Hg3ZnSe2STe [Cm, #8] by PET-OMAD-S (machine-learned potential) → average volume per atom 27.5 Å³/atom
B1 RaS by SCAN+rVV10 → average volume per atom 35.5 Å³/atom